With r²SCAN+rVV10, we obtain for a surface Ru atom (bonded to 9 Ru, and to S of the adsorbate; level with the adsorbate-free surface's top heavy atom; one of 2 alike) beside intact adsorbed BuSH on clean (0001) surface of ruthenium (adsorbed at an areal density of 0.99/nm²) (remark: at best metastable, as a reacted form is lower) a shortest bond length Ru-Ru of 2.62 Å, a longest bond length Ru-Ru of 2.75 Å and a bond length Ru-S (to the adsorbate) of 2.30 Å.